When a single Cr adatom at an A step (with a square microfacet) of Au(111) is calculated with transition-state theory on RPBE with r²SCAN+rVV10's prefactor (remark: the same calculation in r2SCAN+rVV10 missed its lab check on barriers), the rate per path of descending the step by a hop (25 °C) is 4e+06 s⁻¹, the rate per path of descending the step by a hop (100 °C) is 5.8e+07 s⁻¹, the rate per path of descending the step by a hop (250 °C) is 1.2e+09 s⁻¹ and the rate per path of descending the step by a hop (400 °C) is 6.5e+09 s⁻¹.